Computed values

Within r²SCAN+U, SrBiFeTiO₆ [R3] is found to have a formation energy of -2.46 eV per atom.